DFT results

With DFT (LDA), we obtain for Cu4Pt (R-3m) a D(E) averaged from about 0.4 eV below to about 0.4 eV above EF of 0.335 states/eV per atom.
Calculations on LaMn2Li3 (P6/mmm) with vdW-DF-C09 yield a D(E) averaged from about 0.4 eV below to about 0.4 eV above EF of 0.817 states/eV per atom and a largest single-site spin moment (m_max) of 3.431 μ_B.
Calculations on AuPdTi2 (Pmm2) with DFT-PBE yield a D(E) averaged from about 0.4 eV below to about 0.4 eV above EF of 1.154 states/eV per atom.
With DFT (LDA), we obtain for RhCuAl4 (I422) a D(E) averaged from about 0.4 eV below to about 0.4 eV above EF of 0.425 states/eV per atom.
Calculations on a neutral Ta-on-Mo antisite defect (TaMo) (site 1 of 2) in Mo3TaS8 (P-6m2) (periodic cell with 36 atoms) with vdW-DF-cx yield a D(E) averaged from about 0.4 eV below to about 0.4 eV above EF of 0.254 states/eV per atom.
With DFT-PBE, we obtain for AuLi2Mg3 (P-3m1) a D(E) averaged from about 0.4 eV below to about 0.4 eV above EF of 0.310 states/eV per atom.
Calculations on O on the C site (OC) in TaZr2C (P6_3/mmc) (with 25% oxygen) with TPSS yield a D(E) averaged from about 0.4 eV below to about 0.4 eV above EF of 0.818 states/eV per atom.
Calculations on fcc Pd with DFT (LDA) (remark: doubtful) yield a D(E) averaged from about 0.4 eV below to about 0.4 eV above EF of 1.586 states/eV per atom.